DFT results

When zirconium niobium selenide (Zr3NbSe8) (space group Pmm2, orthorhombic) is calculated with GFN1-xTB (tight binding) (remark: doubtful: it relaxed to a cell whose proportions differ from the given one's by over 8%), the softest optical mode frequency at q = 0 (negative if unstable) is 22.19 cm^-1.
We ran PET-OMat-S (machine-learned potential) on Fe3PtCo2 (space group P4/mmm) and found that its softest optical mode frequency at q = 0 (negative if unstable) is 79.40 cm^-1.
When W2PtNi (space group Pmmm) (+1.5% biaxial strain in the (001) plane) is calculated with DFT (PBE), the softest optical mode frequency at q = 0 (negative if unstable) is 70.33 cm^-1.
We ran DFT (r2SCAN) on ordered Ge0.875Si0.125 (space group P3m1, trigonal) (-0.75% uniaxial strain parallel to [11-20]) and found that its softest optical mode frequency at q = 0 (negative if unstable) is 53.47 cm^-1.
We ran DFT (PBE) on B2 MoTa (under +3.6% shear between [001] and [110]) and found that its softest optical mode frequency at q = 0 (negative if unstable) is 216.8 cm^-1.
We ran PET-OMat-S (machine-learned potential) on Hf2PbSiO8 (space group Imm2, orthorhombic) and found that its softest optical mode frequency at q = 0 (negative if unstable) is 51.46 cm^-1.
We ran DFT (r2SCAN) on tin lead sulfide (SnPbS2) (space group P4/mmm, tetragonal) and found that its softest optical mode frequency at q = 0 (negative if unstable) is -125.9 cm^-1.
When lithium manganese vanadium oxide (Li2Mn3VO8) (space group C2/m, monoclinic) is calculated with PET-OMat-S (machine-learned potential), the softest optical mode frequency at q = 0 (negative if unstable) is 141.7 cm^-1.
When nickel molybdenum phosphide (NiMoP2) (space group P6_3/mmc, hexagonal) (-1.2% uniaxial strain parallel to [0001]) is calculated with DFT (PBE), the softest optical mode frequency at q = 0 (negative if unstable) is 117.9 cm^-1.
We ran DFT (PBEsol) on a sheet of VSe2 (+0.8% biaxial strain in its plane) (remark: not the ground state) and found that its softest optical mode frequency at q = 0 (negative if unstable) is 144.5 cm^-1.
We ran PET-OMat-S (machine-learned potential) on a 2D form of nickelous iodide (remark: not the ground state) and found that its softest optical mode frequency at q = 0 (negative if unstable) is 68.20 cm^-1.
When Ni6CSn2 (space group P-62m, hexagonal) is calculated with DFT (PBE), the softest optical mode frequency at q = 0 (negative if unstable) is 31.70 cm^-1.